Simulation summary

We ran HSEsol on a rhenium dopant on a manganese site (Re$_{Mn}$) in monoclinic Y$_3$Mn$_2$Ni$_7$ (C2/m) (sublattice concentration 1/6) and found that its DOS within ~0.4 eV of E$_F$ is 0.414 states/eV per atom, its spin polarization near the Fermi level is -20.06 %, its net spin magnetization integrated over the cell is 24.06 Bohr magnetons and its largest single-site spin moment (m$_{max}$) is 3.839 Bohr magnetons.
When a neutral zirconium vacancy (V$_{Zr}$) in hexagonal Zr$_3$Ti$_3$GaSb$_2$ (P$\bar{6}$2m) (27-atom supercell) is calculated with HSE, the DOS within ~0.4 eV of E$_F$ is 0.446 states/eV per atom.
When triclinic Y$_6$BiAs$_2$S$_3$ (P$\bar{1}$) is calculated with r²SCAN, the DOS within ~0.4 eV of E$_F$ is 0.329 states/eV per atom.
We ran r2SCAN+D3(BJ) on a neutral iridium vacancy (V$_{Ir}$) in cubic Cs$_2$IrF$_6$ (cesium hexafluoroiridate(IV)) (Fm$\bar{3}$m) (36-atom supercell) and found that its DOS within ~0.4 eV of E$_F$ is 0.694 states/eV per atom, its spin polarization near the Fermi level is -81.74 %, its net spin magnetization integrated over the cell is 7 Bohr magnetons and its largest single-site spin moment (m$_{max}$) is 1.017 Bohr magnetons.
We ran r²SCAN on orthorhombic CuSn$_4$ (Ccce) and found that its DOS within ~0.4 eV of E$_F$ is 0.408 states/eV per atom.
We ran HSE on Nb substituting for Si (next to 4 Hf and 4 Si) in HfSi2 (C2/c) (1 in 20) and found that its DOS within ~0.4 eV of E$_F$ is 0.266 states/eV per atom.
We ran GGA-PBEsol on a neutral oxygen interstitial (O$_{i}$) in tetragonal BaCaGa (P4/nmm) (24-atom supercell) and found that its DOS within ~0.4 eV of E$_F$ is 1.153 states/eV per atom.
We ran TM on tetragonal InAu$_2$Sb (P4/mmm) and found that its DOS within ~0.4 eV of E$_F$ is 0.412 states/eV per atom.
We ran r2SCAN+rVV10 on hexagonal BaSi$_2$ (barium disilicide) (P6/mmm) and found that its DOS within ~0.4 eV of E$_F$ is 0.517 states/eV per atom.
We ran MS1 on tetragonal Ba$_7$Bi$_3$O$_2$ (I4/mmm) and found that its DOS within ~0.4 eV of E$_F$ is 0.449 states/eV per atom.
When a bromine dopant on a selenium site (Br$_{Se}$) (site 3 of 3) in monoclinic Sc$_6$BSe$_5$ (C2/m) (sublattice concentration 1/15) is calculated with r2SCAN+rVV10, the DOS within ~0.4 eV of E$_F$ is 0.440 states/eV per atom.
We ran LDA on a tantalum dopant on a hafnium site (Ta$_{Hf}$) (12-fold site) in trigonal Hf$_6$VAs$_2$ (P31m) (sublattice concentration 1/18) and found that its DOS within ~0.4 eV of E$_F$ is 0.763 states/eV per atom.
We ran r2SCAN+D3(BJ) on rhombohedral Zn$_3$Al$_4$Ga (R$\bar{3}$m) and found that its DOS within ~0.4 eV of E$_F$ is 0.316 states/eV per atom.
When Fe substituting for Co (next to 2 Ag, 8 Co and 2 Cu) in Co6AgCu (C2/m) (1 in 24) is calculated with GGA-PBEsol, the DOS within ~0.4 eV of E$_F$ is 1.156 states/eV per atom, the spin polarization near the Fermi level is -71.50 %, the net spin magnetization integrated over the cell is 40.9 Bohr magnetons and the largest single-site spin moment (m$_{max}$) is 2.594 Bohr magnetons.
When Au2Ag (Cmcm) is calculated with HSE12, the DOS within ~0.4 eV of E$_F$ is 0.215 states/eV per atom.
We ran GGA-PBEsol on a tin dopant on a bismuth site (Sn$_{Bi}$) in wurtzite indium bismuthide (sublattice concentration 1/18) and found that its DOS within ~0.4 eV of E$_F$ is 0.189 states/eV per atom.
When a gold dopant on a copper site (Au$_{Cu}$) (site 1 of 3) in tetragonal Ca$_2$Cu$_4$Ga$_3$Si (P$\bar{4}$m2) (Au doping level: 25%) is calculated with PBEsol+D3 (remark: doubtful), the DOS within ~0.4 eV of E$_F$ is 0.401 states/eV per atom.
When a neutral titanium-on-tungsten antisite (Ti$_{W}$) in monoclinic HfTiWGe$_6$ (P2) (36-atom supercell) is calculated with MS0, the DOS within ~0.4 eV of E$_F$ is 0.316 states/eV per atom.
We ran GGA-PBEsol on an indium dopant on a niobium site (In$_{Nb}$) in cubic triniobium tin (sublattice concentration 1/24) and found that its DOS within ~0.4 eV of E$_F$ is 0.933 states/eV per atom.
When a cadmium dopant on a gallium site (Cd$_{Ga}$) in hexagonal SrPtGa (P6$_3$/mmc) (sublattice concentration 1/8) is calculated with HSE, the DOS within ~0.4 eV of E$_F$ is 0.468 states/eV per atom.
When a barium dopant on a strontium site (Ba$_{Sr}$) (site 1 of 3) in hexagonal Sr$_7$Au$_3$ (P6$_3$mc) (Ba doping level: 7.14%) is calculated with r2SCAN+SOC, the DOS within ~0.4 eV of E$_F$ is 0.807 states/eV per atom.
When Co2Pt3Cu7 (Cmmm) is calculated with GGA-PBEsol, the DOS within ~0.4 eV of E$_F$ is 0.828 states/eV per atom, the spin polarization near the Fermi level is -48.79 %, the largest single-site spin moment (m$_{max}$) is 1.632 Bohr magnetons and the energy relative to the composition-weighted average of Co$_5$Cu$_7$ and Pt$_5$Cu$_7$ in their Cmmm forms is -19.25 meV atom⁻¹.
We ran BEEF-vdW on a neutral strontium vacancy (V$_{Sr}$) (11-fold site) in trigonal Sr$_6$RhGa$_2$ (P31m) (27-atom supercell) and found that its DOS within ~0.4 eV of E$_F$ is 0.736 states/eV per atom.
We ran HSEsol on a neutral Pd vacancy (site 1 of 3) in Ba2MgPd4Sb3 (P-4m2) (40-atom cell) and found that its DOS within ~0.4 eV of E$_F$ is 0.369 states/eV per atom.
When Y substituting for Sr in Sr3FeN3 (P63/m) (1 in 12) is calculated with r²SCAN, the DOS within ~0.4 eV of E$_F$ is 0.167 states/eV per atom, the spin polarization near the Fermi level is -16.62 %, the net spin magnetization integrated over the cell is 0.996 Bohr magnetons and the largest single-site spin moment (m$_{max}$) is 2.789 Bohr magnetons.
We ran r²SCAN on a cadmium dopant on a gallium site (Cd$_{Ga}$) in orthorhombic La$_2$GaTe (Cmcm) (sublattice concentration 1/8) and found that its DOS within ~0.4 eV of E$_F$ is 0.742 states/eV per atom.
We ran r²SCAN on Zn substituting for Ga (next to 1 N) in Ga2Al6N7P (P3m1) (12.5% Zn) and found that its DOS within ~0.4 eV of E$_F$ is 0.044 states/eV per atom.
When a lead dopant on a tin site (Pb$_{Sn}$) (site 1 of 3) in tetragonal Ca$_2$IrPd$_3$Sn$_4$ (P$\bar{4}$m2) (sublattice concentration 1/16) is calculated with r²SCAN, the DOS within ~0.4 eV of E$_F$ is 0.441 states/eV per atom.
When a titanium dopant on a zirconium site (Ti$_{Zr}$) in hexagonal HfZrAsP (P6$_3$mc) (sublattice concentration 1/8) is calculated with GGA-PBEsol, the DOS within ~0.4 eV of E$_F$ is 0.270 states/eV per atom.
We ran GGA-PBEsol on a neutral Nb vacancy in Nb2CuSn (P4/mmm) (32-atom cell) and found that its DOS within ~0.4 eV of E$_F$ is 0.560 states/eV per atom.
When a neutral hydrogen interstitial (H$_{i}$) in trigonal BaAlP$_2$O$_8$ (P$\bar{3}$m1) (36-atom supercell) is calculated with HSE, the DOS within ~0.4 eV of E$_F$ is 0.349 states/eV per atom.
We ran OFR2 on orthorhombic TaNbFe$_2$B$_2$ (Amm2) and found that its DOS within ~0.4 eV of E$_F$ is 0.373 states/eV per atom, its spin polarization near the Fermi level is -6.69 % and its largest single-site spin moment (m$_{max}$) is 2.233 Bohr magnetons.